First-principles data

| crystal | system | method | remark | mean energy of the second-lowest Ta d level in the conduction band relative to the VBM [eV] | second-lowest Ta d conduction-band level bottom above the VBM [eV] | second-lowest Ta d CB-level top, E − E_VBM [eV] | occupancy of the next-lowest Ta d level in the conduction band [%] | localisation on Ta of the next-to-lowest Ta d level in the conduction band [%] |
|---|---|---|---|---|---|---|---|---|
| InGaZnO₄ in the R3m structure with 11.1% Ta occupancy of the Ga positions (dopant density 1.4×10²¹ cm⁻³) | crystal with Ga and Zn in separate layers, periodic array of neutral dopants, at the undoped r2SCAN lattice, site symmetry m, no spin-orbit coupling | LAK on r2SCAN geometries | not checked against measurements; another form is close in energy, and other methods may prefer it | 4.47 | 4.15 | 4.88 | 0.0 | 61 |